With rVV10, we obtain for trigonal ZrV2S4Se2 (space group P-3m1, no. 164) a density of states within about 0.2 eV of the Fermi energy of 0.427 states/eV per atom, an electron spin polarization in an energy window around E_F of 80.66 %, a G_H of 22.93 GPa, an isotropic Young's modulus in the Voigt–Reuss–Hill (VRH) scheme of 57.72 GPa, an elastic stiffness coefficient c11 of 112.7 GPa and an elastic stiffness coefficient c12 of 34.07 GPa. Calculations on cubic SrGaH5 (space group F-43m, no. 216) with DFT (LDA) yield a calculated lowest direct band-gap energy E_dir of 2.719 eV. Calculations on tetragonal Hf8Ir2AgAu (space group I4/mmm, no. 139) with optB88-vdW (remark: doubtful: it includes the strain energy of another functional's geometry) yield a ΔH_f of -0.50 eV/atom. Calculations on ZrPt8 (space group I4/mmm) with DFT-r2SCAN yield a cell volume per atom of 15.7 Å3/atom. Calculations on orthorhombic lanthanum(III) selenide (La2Se3) (space group Pnma, no. 62) with DFT-HSE06 yield a theoretical density of 6.077 g cm⁻³, a nearest-neighbor distance averaged over all atoms of 3.006 angstrom, a unit cell dimension a of 7.929 angstrom, a b lattice parameter of 4.296 angstrom, a length of lattice vector c of 16.52 angstrom and a mean Se–neighbor distance (5 nearest neighbors) of 3.102 angstrom. Experimentally, La2Se3 (cubic, I-43d) has a density of 6.15 g/cm³. Calculations on La2Ba2S3OCl2 (space group Pm) with DFT-r2SCAN (remark: without LO-TO splitting) yield an ω_max(Γ) of 383 cm-1. Calculations on trigonal ZrSSe (space group P3m1, no. 156) with PET-OMAD-S+D3(BJ) (machine-learned potential) yield a ΔH_f of -1.51 eV/atom. Calculations on rhombohedral Sc3Y2Al2N7 (space group R-3m, no. 166) with M08-SO yield a calculated band gap of 3.75 eV.